Simulation summary

| crystal | symmetry | case | functional | Weiss constant from a fit to ordered spin states [K] | spin-wave bandwidth from exchange constants fitted to magnetic orderings [meV] | magnon velocity vm by energy-mapping analysis [km s⁻¹] |
|---|---|---|---|---|---|---|
| F5 Ni1 Rb3 | P4/mmm | transition: Néel | r²SCAN+U fit to orders | -178 | 44 | 19.4 |
| Fe1 O2 Rb1 | P212121 | transition: Néel | r²SCAN+U fit to orders | -1387 | 135 | 41.8 |